Calculated properties

When the point defect I_Mn^{×} in cubic Rb2MnI6 in Fm-3m (periodic cell with 36 atoms) is calculated with r2SCAN+rVV10, the total spin moment per cell is 10 Bohr magnetons and the largest local spin magnetic moment μ_spin is 4.021 Bohr magnetons.

When the (001) monoclinic FePt2Ni6 surface in C2/m (thickness t = 21.6 Å) is calculated with r²SCAN, the nearest-neighbor distance averaged over all atoms is 2.459 Å, the slab thickness between the outermost nuclei is 20.69 Å and the shortest interatomic distance d_min is 2.428 Å.

When the (001) tetragonal ReCr2O6 surface in P4_2/mnm (thickness t = 9.0 Å) is calculated with HISS, the largest local spin magnetic moment μ_spin is 2.590 Bohr magnetons.

We ran r²SCAN on the (110) tetragonal HfPdCu surface in I4mm (thickness t = 14.3 Å) (remark: doubtful) and found that its average DOS within approximately ±0.2 eV of the Fermi level is 0.423 states/eV per atom.

We ran r²SCAN on tetragonal K2Mg2AsBi in P4mm and found that its a-axis length is 4.721 Å and its unit cell dimension c is 8.114 Å.

When a neutral N vacancy (site 5 of 5) in Hf3Zr3CN5 in P3m1 (36-atom cell, from the pure elements) is calculated with GGA-PBEsol, the defect formation enthalpy ΔH_f is 3.20 eV.

When hexagonal La2NiCuGe2 in P-6m2 is calculated with GGA-PBEsol, the average DOS within approximately ±0.4 eV of the Fermi level is 0.740 states/eV per atom.

We ran HISS on the (11-20) surface of LaCo2 in P6/mmm (7.8 Å film) (remark: doubtful: it includes the strain energy of another functional's geometry) and found that its surface energy γ is 0.55 J/m2.